Calculated properties

rock salt GaN with Mg on 18.8% of the cation sites and compensating vacancies on 6.25% of the N sites (stress-free, one quasi-random Ga39Mg9N45 cell) was studied in HSE06 on r²SCAN+rVV10 geometries (remark: this method missed its lab check), where its calculated energy band gap (counting any defect levels) equals 2.13 eV. Within optB88-vdW on rev-vdW-DF2 geometries, an ordered monolayer of the carboxylic acid C3H6O2 (R-COOH → RCOO* + ½ H2, R = ethyl) on unfunctionalized RuAl(110) (5.32 molecules per square nanometre, with 2 in the computational cell) (remark: not checked against measurements; r2SCAN+rVV10's magnetism here may be an artefact) is found to have an energy change per molecule on reaction of the gas with the uncoated surface (negative if energy is released) of -1.68 eV. Within CCSD(T)//ωB97X-D3(BJ), gaseous AlMe2(CH2Ph) (name: (benzyl)dimethylaluminium) is found to have an ionisation energy (vertical) of 8.21 eV and an adiabatic ionization energy of 7.65 eV. A loss peak (mostly the O-H stretch of OH bonded to Hf; the lower in wavenumber of 2 such) in the infrared difference spectrum (after less before, reacting groups only, field normal to the surface, 20 cm-1 line width) of the step Hf-O-H* + ZnEt2 → Hf-O-ZnEt* + C2H6 (earlier: HfCl4 binds at O-H and loses Cl as HCl, then H2O replaces the grafted group's Cl with OH, releasing HCl (three times)) on α-cristobalite SiO2(101) with 4.9 single silanols per nm² (1.6 nm² cell) was studied in r²SCAN+rVV10 (remark: not checked against measurements; the product may have lower forms), where its IR int. loss (normalized per cell, height-matched single line) equals 10 km/mol. Ir on In's site in bixbyite In2O3 (Ia-3) (charge +2, spin 1, on the In site with 6 O at a mean 2.18 Å, about Ci symmetry, nucleus: Ir with 6 O at 1.90 to 2.02 Å, part of the defect and with the most spin) was studied in PBEsol on HSE06 geometries (remark: transition-metal guests' couplings missed their lab check; much of the isotropic part may be the PAW potential's error; the PAW potential made test molecules' isotropic parts too large; the orbital term is left out, and may be large; the isotropic part lacks core polarization), where its Fermi contact hyperfine coupling of ¹⁹³Ir equals -41.5 MHz. Within rev-vdW-DF2, the reaction Al(N(CH3)2)3* → Al(N(CH3)2)2* + N(CH3)2* on Al-terminated θ-CuAl2(001) precovered with 2.2 Me-amd per nm² (1.83 nm² cell, Me-amd: N,N'-dimethylacetamidinate) (remark: this method missed its lab check on clean surfaces' barriers; the layer rearranges into a higher form than its reference, and a lower one may exist; the layer has a lower arrangement that the search missed) is found to have an energy barrier for the surface reaction from the adsorbed initial state of 1.19 eV. An O atom (bonded to 4 In at 2.07 to 2.30 Å) in a-InGaZnO (In:Ga:Zn = 2:3:1) (pristine, quenched model 4) was studied in r²SCAN with semicore states (remark: such values missed their lab check; a learned potential made the glass), where its NQCC C_Q for ¹⁷O equals -3.37 MHz. Within transition-state theory with Eckart tunneling on PBE0-D3(BJ)//ωB97X-D3(BJ), the gas-phase ligand exchange Mo(N(CH3)2)4 + Si2H6 → MoH(N(CH3)2)3 + CH3N(CH3)SiH2SiH3 (remark: not checked against measurements; needs a change of spin, so may be far slower) is found to have a log₁₀ k_∞ at 100 °C (singlet PES, k_∞ in cm³ molec⁻¹ s⁻¹) of -19.0, a log₁₀ k_∞ at 200 °C (singlet PES, k_∞ in cm³ molec⁻¹ s⁻¹) of -18.3, a log₁₀ k_∞ at 300 °C (singlet PES, k_∞ in cm³ molec⁻¹ s⁻¹) of -17.7 and a log₁₀ k_∞ at 400 °C (singlet PES, k_∞ in cm³ molec⁻¹ s⁻¹) of -17.3.